Simulation summary

Task: estimate the PBEsol ΔSCF on r²SCAN+rVV10 geometries result for an O atom (in C8H24N4O3Ta; bonded to H and O) of the adsorbed product of the step O-Ta(NMe2)4* + O3 → O-Ta(NMe2)3(NMeCH2-OOOH)* (earlier: Ta(NMe2)5 binds at O-H and loses NMe2 as HNMe2) on α-cristobalite SiO2 (101) with silanol number α_OH = 4.9 nm⁻² (single silanols) (0.61 nm⁻² coverage) (remark: not checked against measurements; the product may have lower forms; less sure, as electrons probably drifted into a level that the hole pulls down).
Answer: O 1s core-level shift (CLS) from O bonded to O in the free O3 molecule -2.46 eV

Q: What does PBEsol ΔSCF on HSE06 geometries give for an O atom (bonded to 3 Al at 1.80 to 1.90 Å; 1.4 Å from the defect's centre; 4.7 Å into the amorphous Al2O3 from the interface) at an O vacancy (charge +2; 4.3 Å into the amorphous Al2O3 from the interface) in a stack of Si(001)–Al2O3 interface (remark: atoms' shifts narrowly missed their lab check; one small model of the interface; includes a wider rearrangement of the stack; an unsure alignment)?
A: The O 1s binding energy shift with respect to the same atom without the defect is 0.86 eV, the O 1s ΔBE, initial-state part (with defect minus without, same atom) is 0.85 eV and the core-hole screening contribution to the O 1s shift with respect to the same atom in the absence of the defect is 0.01 eV.

Q: What does HSE06 ΔSCF on r²SCAN geometries give for an O atom (neighbours Zn at 1.92 Å (which has 4 O), Zn at 2.01 Å (4 O), Zn at 2.07 Å (4 O), Zn at 2.12 Å (5 O)) in amorphous InZnO_x (In/Zn = 1/5) (pristine structure from quench run 6) (remark: not checked against measurements; a learned potential made the glass)?
A: The E_B(O 1s) − ⟨E_B(O 1s, defect-free film)⟩ is -0.07 eV.

Q: What does HSE06 ΔSCF on r²SCAN geometries give for an O atom (neighbours Ga at 1.92 Å (which has 3 O), In at 2.10 Å (6 O), In at 2.12 Å (6 O); 3.14 Å from the defect) at an O vacancy with one H 3.3 Å away (charge -1; as H on metal; the missing O was bonded to 2 Ga and 1 Zn; the metals nearest to the vacant site are Ga at 1.6 Å, In at 2.0 Å, Ga at 2.2 Å, Zn at 3.3 Å and In at 3.7 Å) in amorphous In-Ga-Zn oxide (In:Ga:Zn = 10:1:1) (remark: not checked against measurements; a learned potential made the glass; it may ionize in a larger cell; metals trap two of the electrons, and in HSE06 such forms are almost never as stable as charge +1; includes a lasting rearrangement of the glass; without the cell's charged background, about 0.2 eV higher per unit of positive charge)?
A: The E_B(O 1s) − ⟨E_B(O 1s, defect-free film)⟩ is -0.42 eV.

Q: What does HSE06 ΔSCF on r²SCAN geometries give for an O atom (neighbours Ga at 1.79 Å (which has 4 O), Ga at 1.82 Å (5 O); 3.53 Å from the defect) at an O vacancy with one H 3.0 Å away (charge -1; as H on metal; the missing O was bonded to 2 Ga and 2 Zn; the metals nearest to the vacant site are Ga at 1.1 Å, Ga at 1.7 Å, Zn at 2.5 Å, Ga at 3.2 Å and Zn at 3.4 Å) in amorphous GaZnO_x (Ga/Zn = 2/1) (remark: not checked against measurements; a learned potential made the glass; metals trap two of the electrons; includes a lasting rearrangement of the glass; without the cell's charged background, about 0.2 eV higher per unit of positive charge)?
A: The E_B(O 1s) − ⟨E_B(O 1s, defect-free film)⟩ is -1.03 eV.

Q: What does r²SCAN ΔSCF on HSE06 geometries give for an O atom (bonded to 3 Al at 1.77 to 1.84 Å; 3.1 Å from the defect's centre; 3.4 Å into the amorphous Al2O3 from the interface) at an O vacancy (charge 0; 1.2 Å into the amorphous Al2O3 from the interface) in a stack of non-crystalline Al2O3 layer over a non-crystalline InGa3Zn2O8 underlayer (remark: atoms' shifts narrowly missed their lab check; one small model of the interface; includes a wider rearrangement of the stack; atoms move off their sites)?
A: The O 1s chemical shift from the average binding energy in the bulk-like region of the amorphous Al2O3 in the absence of the defect is 0.05 eV.

Q: What does r²SCAN ΔSCF on r²SCAN+rVV10 geometries give for an O atom (in OS; bonded to S, and to Zr of the surface) of reacted SOCl2 (split into OS (on O and Zr), HCl (with H from the slab, on Zr) and Cl (on Zr)) on hydroxylated m-ZrO2(-111) at a bridging OH coverage of 4.5 nm⁻² (0.75 nm⁻² coverage) (remark: not checked against measurements; other products may be lower)?
A: The O 1s binding energy shift relative to O bonded to S in gas-phase SOCl2 is -2.53 eV, the O 1s binding-energy shift excluding final-state relaxation, relative to O bound to S in gaseous SOCl2 is -1.26 eV and the O 1s BE shift due to final-state effects, referenced to O bound to S in SOCl2 vapor is -1.27 eV.

Task: estimate the RPBE ΔSCF on r²SCAN+rVV10 geometries result for an O atom (in CH3O; bonded to C, and to Ti of the surface) of reacted SiMe3(OMe) (split into C3H9Si (on Si and Ti) and CH3O (on Ti)) on bare C54-phase TiSi2(001) (0.64 nm⁻² coverage) (remark: not checked against measurements; the thin slab distorts; the surface is metastable, as it has a lower form; other products may be lower).
Answer: core-level O 1s binding-energy shift (relative to O bonded to C and Si in gaseous SiMe3(OMe), after adding the adsorbate-free surface's work function) -2.79 eV